| formula | space group | system | functional | remark | result | experimental value |
|---|---|---|---|---|---|---|
| In<sub>4</sub>SiO<sub>8</sub> | #12 | at a pressure of 4.5 GPa | PBEsol | - | volume 12 Å³ per atom | - |
| MgPbSe<sub>2</sub> | #156 | - | rev-vdW-DF2 | - | volume 27 Å³ per atom | - |
| MgAl<sub>2</sub>O<sub>4</sub> (magnesium aluminium oxide) | #160 | (0001) plane strained biaxially by -0.5% | PBE | - | strain normal to the (0001) plane 0.245 % | - |
| rutile hafnium(IV) oxide | #136 | - | SevenNet-0 (machine-learned potential) | - | elastic constant C44 90.90 GPa; Poisson's ratio (Hill average) 0.293 | HfO2 (phase not stated): Poisson's ratio 0.2 |
| ordered OsGe<sub>0.25</sub>Si<sub>0.75</sub> | #146 | (11-20) plane strained biaxially by +1.5% | PBE | doubtful | mean electron effective mass 1.73 electron masses | - |
| WMoS4 | Pmma | at 4 GPa | PBE+D3(BJ) | - | lattice constant a 11.66 Å; lattice constant b 3.119 Å; lattice constant c 5.404 Å; density 6.897 g/cm³; mean distance to the nearest neighbour 2.390 Å; shortest distance from S to its first shell of neighbours 2.388 Å | - |
| pyrite-type ruthenium ditelluride | - | (001) plane strained biaxially by +1% | PBE+rVV10L | doubtful: the gap is so narrow that the bands may be crossed or inverted | computed smallest direct gap 0.331 eV | - |
| ordered CuS<sub>0.5</sub>Se<sub>0.5</sub> | #187 | - | AM05 | - | volume 16 Å³ per atom | - |